1. tetragonal CdK2SiTe4 (I-42m, tetragonal): r2SCAN electron effective mass 0.37 m_e
2. trigonal ZnO (P3m1, trigonal), +1.2% isotropic strain within the (0001) plane: r2SCAN electron effective mass 0.18 m_e [measured: unstrained ZnO (wurtzite, P63mc): electron mass 0.28 m_e (isotropic)]
3. SrCd2N2 (P-3m1): HSE06 electron effective mass 0.08 m_e
4. CdHgSi2P4 (I-4): HSE06 electron effective mass 0.40 m_e
5. PbCd3S4 (Cm): r2SCAN electron effective mass 0.53 m_e
6. monoclinic V2Ca3O8 (C2/m, monoclinic), uniaxial strain ∥ [010]: -1.5%: r2SCAN electron effective mass 2.08 m_e
7. α-oxygen (O), P = 3 GPa: LDA electron effective mass 1.80 m_e
8. orthorhombic BiCu2SbS2Cl4 (Amm2, orthorhombic): vdW-DF3-opt1 electron effective mass 0.42 m_e
9. monoclinic Ti2ZrSrO7 (C2, monoclinic): revTPSS electron effective mass 2.06 m_e
10. SrAsH (R3m), +0.75% biaxial strain in the (0001) plane: r2SCAN-L electron effective mass 0.40 m_e
11. C8H19AlCl2N2 (P21): vdW-DF3-opt2 electron effective mass 1.08 m_e
12. Cs2SCl2Br4 (I4/mmm): SCAN electron effective mass 0.48 m_e
13. orthorhombic ordered GaP0.25As0.25Sb0.5 (Amm2, orthorhombic): r2SCAN+rVV10 electron effective mass 0.04 m_e
14. InAl3STe5 (Cm), at 3 GPa: r2SCAN+rVV10 (remark: doubtful) electron effective mass 0.25 m_e
15. tetragonal GaHg2LiTe4 (I-4, tetragonal): PBEsol electron effective mass 0.07 m_e
16. orthorhombic C5H3Br2N (Fmm2, orthorhombic): HSE06+D3(BJ) electron effective mass 2.19 m_e
17. SnGe3Si6 (I-4m2): TPSS electron effective mass 0.27 m_e
18. trigonal Ta2PbO6 (P-31m, trigonal): PBEsol electron effective mass 0.89 m_e
19. cubic Cs3SO4H (P-43m, cubic), uniaxial strain ∥ [111]: -1%: TASK electron effective mass 0.62 m_e
20. hexagonal GaP: r2SCAN (remark: doubtful) electron effective mass 0.19 m_e [measured: GaP (zincblende, F-43m): electron mass 0.35 m_e (X minimum)]
21. Na2CdSiS4 (I-42m): PBEsol electron effective mass 0.26 m_e
22. orthorhombic ordered Ba0.5Sr0.5ZrO3 (Amm2, orthorhombic), +1% isotropic strain within the (100) plane: PBEsol (remark: doubtful: the result may have an error that comes from the set-up or the analysis) electron effective mass 0.62 m_e
23. orthorhombic Cs2SiAsP (Ima2, orthorhombic): LAK electron effective mass 0.54 m_e
24. rhombohedral ordered Sr0.5Ca0.5SO4 (R-3, rhombohedral): WC electron effective mass 0.50 m_e